First-principles data

| crystal | symmetry | case | functional | remark | relaxed work of separation W_sep (both surfaces combined) [J/m2] |
|---|---|---|---|---|---|
| Cu | No. 225 | cleavage along a (111) plane doped with Li at Cu sites, lithium sheet concentration 4.52/nm², equivalent to 1 in every 4 primitive planar cells, neutral supercell, split at an interlayer distance of 2.06 Å | RPBE on rescaled r²SCAN geometries | not checked against measurements | 2.09 |
| Al | No. 225 | cleavage along a (111) plane doped with In at Al sites, indium sheet concentration 3.63/nm², equivalent to 1 in every 4 primitive planar cells, neutral supercell, split at an interlayer distance of 2.30 Å | RPBE on rescaled r²SCAN geometries | not checked against measurements | 0.990 |